Compound & Symmetry & Case & Theory & Result \\
\hline
Hf2Ni3Si4 & Cmce & +2% biaxial strain in the (001) plane & DFT (r2SCAN) & electronic density of states near the Fermi level (within about 0.4 eV) 0.382 states/eV per atom; strain energy per atom 11.20 meV atom⁻¹; average in-plane stress (tensile positive) 6.547 GPa \\
Ti₄W₃IrSi₈ & Pm & external pressure of 4 GPa & DFT-PBE & electronic density of states near the Fermi level (within about 0.4 eV) 0.614 states/eV per atom \\
VTi₃Si₈ & Amm2 & - & optB86b-vdW & electronic density of states near the Fermi level (within about 0.4 eV) 0.399 states/eV per atom \\
Y₂Sc₂AlInSb₆ & P2/m & - & DFT-PBEsol & electronic density of states near the Fermi level (within about 0.4 eV) 0.465 states/eV per atom \\